3R-MoS2 (R3m), +3.6% shear strain between [1-100] and [0001] / HSE06+D3 / minimum optical phonon frequency ω_min at the Γ point (imaginary modes negative) 300.3 1/cm